DFT results

| formula | case | functional | remark | calculated minimum vertical band gap [eV] |
|---|---|---|---|---|
| 3R-LaCuO2 | ε_biax = +0.75% in the (0001) plane | HSE06+D3(BJ) | doubtful: the step to a band edge, which was taken from another method's bands, may not hold here | 4.106 |